Simulation summary

Within r2SCAN + one-dimensional multiphonon theory with HSE06 coupling, C on O's site in monoclinic ZrO2 (space group P21/c) (on the O site with 3 Zr neighbours at a mean 2.09 Å, net spin 1 μB at charge +5 and 0 μB at charge +4, in a metastable form at charge +4) (remark: it has rearranged away from the named sites; one charge is never the lowest (negative U); the host also self-traps holes; the repulsion is overstated; such values missed their lab check badly, and real capture can be far faster) is found to have a direct NMP hole capture cross section, 300 K, charge state +4 of 6.6e-24 cm².
Within HSE06 + one-dimensional multiphonon theory, C on O's site in α-Al2O3 (space group R-3c) (net spin 1 μB at charge -1 and 0 μB at charge -2, in a metastable form at charge -2) (remark: other routes probably dominate; such values missed their lab check badly, and real capture can be far faster) is found to have an electron capture cross section by direct multiphonon emission at room temperature for the defect in charge state -1 of 8.7e-24 cm², an electron capture cross section by direct multiphonon emission at 150 K for the defect in charge state -1 of 1.7e-24 cm², an electron capture cross section by direct multiphonon emission at 450 K for the defect in charge state -1 of 2.7e-23 cm², a direct multiphonon electron capture coefficient at room temperature for the defect in charge state -1 of 1.6e-16 cm³/s and an Ea of the electron capture cross section around 300 K, defect initially in charge state -1 of 0.07 eV.
Within DD-r2SCAN + one-dimensional multiphonon theory with HSE06 coupling, the vacancy-arsenic pair (V_Si–As_Si) in 4H-SiC (on the hexagonal site of Si and the quasi-cubic site of Si, net spin 3 μB at charge 0 and 2 μB at charge -1, in a metastable form at charge -1) (remark: the same atoms are lower as another defect; the spin is unsure; from an extrapolated curve; other routes probably dominate; such values missed their lab check badly, and real capture can be far faster) is found to have an electron capture cross section by direct multiphonon emission at room temperature for the defect in charge state 0 of 4.3e-23 cm² and a direct NMP hole capture cross section, 300 K, charge state -1 of 3.5e-24 cm².
Within HISS + one-dimensional multiphonon theory with HSE06 coupling, the vacancy-calcium pair (V_Ga–Ca_Ga) in wurtzite GaN (net spin 1 μB at charge +1 and 0 μB at charge 0) (remark: the same atoms are lower as another defect; from an extrapolated curve; depends on where the coupling is taken; such values missed their lab check badly, and real capture can be far faster) is found to have a direct NMP hole capture cross section, 300 K, charge state 0 of 9.2e-16 cm².